Calculations on a single gas-phase pair of neutral Al and Kr atoms (lowest electronic state found, relative to the separated-atom limit) with scalar-relativistic PBE0 (remark: not checked against measurements) yield a pair potential V(r) at r = 0.2 Å of 8888.4 eV, a pair potential V(r) at r = 0.25 Å of 5553.2 eV, a pair potential V(r) at r = 0.3 Å of 3619.0 eV, a pair potential V(r) at r = 0.35 Å of 2464.6 eV, a pair potential V(r) at r = 0.4 Å of 1752.3 eV and a pair potential V(r) at r = 0.45 Å of 1293.6 eV.
With scalar-relativistic PBE0, we obtain for a single gas-phase pair of neutral W and Pt atoms (lowest electronic state found, relative to the separated-atom limit) (remark: not checked against measurements) a pair potential V(r) at r = 0.45 Å of 7594.2 eV, a pair potential V(r) at r = 0.5 Å of 5333.6 eV, a pair potential V(r) at r = 0.6 Å of 2697.9 eV, a pair potential V(r) at r = 0.7 Å of 1476.1 eV, a pair potential V(r) at r = 0.8 Å of 842.7 eV and a pair potential V(r) at r = 0.9 Å of 494.7 eV.
With scalar-relativistic CCSD(T), we obtain for a single gas-phase pair of neutral Re and Hg atoms (lowest electronic state found, relative to the separated-atom limit) (remark: not checked against measurements; lacks spin-orbit coupling, which matters here; less sure, as one determinant describes the pair poorly) a pair potential V(r) at r = 1.6 Å of 28.68 eV and a pair potential V(r) at r = 1.8 Å of 13.57 eV.
With scalar-relativistic PBE0, we obtain for a single gas-phase pair of neutral Ag and Cs atoms (lowest electronic state found, relative to the separated-atom limit) (remark: not checked against measurements) a pair potential V(r) at r = 2.4 Å of -0.067 eV and a pair potential V(r) at r = 2.6 Å of -0.797 eV.
Calculations on a single gas-phase pair of neutral Rb and Cd atoms (lowest electronic state found, relative to the separated-atom limit) with scalar-relativistic ωB97M-V (remark: not checked against measurements) yield a pair potential V(r) at r = 3.5 Å of 0.007 eV.
With scalar-relativistic MP2, we obtain for a single gas-phase pair of neutral Ar and Sb atoms (lowest electronic state found, relative to the separated-atom limit) (remark: not checked against measurements) a pair potential V(r) at r = 0.9 Å of 237.8 eV, a pair potential V(r) at r = 1 Å of 161.4 eV, a pair potential V(r) at r = 1.1 Å of 111.7 eV, a pair potential V(r) at r = 1.2 Å of 77.58 eV, a pair potential V(r) at r = 1.3 Å of 53.72 eV and a pair potential V(r) at r = 1.4 Å of 37.09 eV.
Calculations on a single gas-phase pair of neutral Y and Os atoms (lowest electronic state found, relative to the separated-atom limit) with scalar-relativistic ωB97M-V (remark: not checked against measurements; lacks spin-orbit coupling, which matters here) yield a pair potential V(r) at r = 1.1 Å of 136.2 eV, a pair potential V(r) at r = 1.2 Å of 82.43 eV, a pair potential V(r) at r = 1.3 Å of 49.01 eV, a pair potential V(r) at r = 1.4 Å of 28.08 eV, a pair potential V(r) at r = 1.5 Å of 15.06 eV and a pair potential V(r) at r = 1.6 Å of 7.147 eV.
With scalar-relativistic Hartree-Fock, we obtain for an isolated pair of neutral Ne and Ti atoms (lowest electronic state found, relative to the separate atoms) (remark: not checked against measurements) a pair potential V(r) at r = 0.9 Å of 71.23 eV, a pair potential V(r) at r = 1 Å of 48.97 eV, a pair potential V(r) at r = 1.1 Å of 33.24 eV, a pair potential V(r) at r = 1.2 Å of 22.18 eV, a pair potential V(r) at r = 1.3 Å of 14.72 eV and a pair potential V(r) at r = 1.4 Å of 9.670 eV.
Calculations on a single gas-phase pair of neutral Fe and Sn atoms (lowest electronic state found, relative to the separated-atom limit) with scalar-relativistic LDA (remark: not checked against measurements) yield a pair potential V(r) at r = 0.3 Å of 8211.3 eV, a pair potential V(r) at r = 0.35 Å of 5533.7 eV, a pair potential V(r) at r = 0.4 Å of 3860.1 eV, a pair potential V(r) at r = 0.45 Å of 2786.5 eV, a pair potential V(r) at r = 0.5 Å of 2027.9 eV and a pair potential V(r) at r = 0.6 Å of 1073.9 eV.
With scalar-relativistic Hartree-Fock, we obtain for a single gas-phase pair of neutral Na and Pt atoms (lowest electronic state found, relative to the separated-atom limit) (remark: not checked against measurements; lacks spin-orbit coupling, which matters here) a pair potential V(r) at r = 0.9 Å of 160.4 eV, a pair potential V(r) at r = 1 Å of 101.7 eV, a pair potential V(r) at r = 1.1 Å of 64.84 eV, a pair potential V(r) at r = 1.2 Å of 41.84 eV, a pair potential V(r) at r = 1.3 Å of 27.06 eV and a pair potential V(r) at r = 1.4 Å of 17.56 eV.
With scalar-relativistic ωB97M-V, we obtain for a single gas-phase pair of neutral Ti and Rb atoms (lowest electronic state found, relative to the separated-atom limit) (remark: not checked against measurements) a pair potential V(r) at r = 0.25 Å of 8670.2 eV, a pair potential V(r) at r = 0.3 Å of 5694.8 eV, a pair potential V(r) at r = 0.35 Å of 3963.4 eV, a pair potential V(r) at r = 0.4 Å of 2719.8 eV, a pair potential V(r) at r = 0.45 Å of 1919.8 eV and a pair potential V(r) at r = 0.5 Å of 1401.8 eV.
Calculations on an isolated pair of neutral Cu and Zr atoms (lowest electronic state found, relative to the separate atoms) with scalar-relativistic Hartree-Fock (remark: not checked against measurements) yield a pair potential V(r) at r = 1.2 Å of 47.18 eV, a pair potential V(r) at r = 1.3 Å of 30.64 eV, a pair potential V(r) at r = 1.4 Å of 20.26 eV, a pair potential V(r) at r = 1.5 Å of 13.70 eV, a pair potential V(r) at r = 1.6 Å of 9.508 eV and a pair potential V(r) at r = 1.8 Å of 4.891 eV.
With scalar-relativistic LDA, we obtain for a single gas-phase pair of neutral Rb and W atoms (lowest electronic state found, relative to the separated-atom limit) (remark: not checked against measurements; lacks spin-orbit coupling, which matters here) a pair potential V(r) at r = 1.8 Å of 6.994 eV, a pair potential V(r) at r = 2 Å of 2.675 eV, a pair potential V(r) at r = 2.2 Å of 0.585 eV, a pair potential V(r) at r = 2.4 Å of -0.481 eV, a pair potential V(r) at r = 2.6 Å of -1.093 eV and a pair potential V(r) at r = 2.8 Å of -1.434 eV.
With scalar-relativistic CCSD(T), we obtain for a single gas-phase pair of neutral Zn and Br atoms (lowest electronic state found, relative to the separated-atom limit) (remark: not checked against measurements) a pair potential V(r) at r = 0.8 Å of 306.0 eV, a pair potential V(r) at r = 0.9 Å of 179.1 eV, a pair potential V(r) at r = 1 Å of 109.3 eV, a pair potential V(r) at r = 1.1 Å of 68.75 eV, a pair potential V(r) at r = 1.2 Å of 43.82 eV and a pair potential V(r) at r = 1.3 Å of 27.85 eV.
Calculations on a single gas-phase pair of neutral Hf and Re atoms (lowest electronic state found, relative to the separated-atom limit) with scalar-relativistic PBE0 (remark: not checked against measurements) yield a pair potential V(r) at r = 1 Å of 259.1 eV.
Calculations on an isolated pair of neutral Li and Rh atoms (lowest electronic state found, relative to the separate atoms) with scalar-relativistic MP2 (remark: not checked against measurements) yield a pair potential V(r) at r = 0.35 Å of 806.8 eV, a pair potential V(r) at r = 0.4 Å of 564.9 eV, a pair potential V(r) at r = 0.45 Å of 403.5 eV, a pair potential V(r) at r = 0.5 Å of 294.2 eV, a pair potential V(r) at r = 0.6 Å of 165.4 eV and a pair potential V(r) at r = 0.7 Å of 97.69 eV.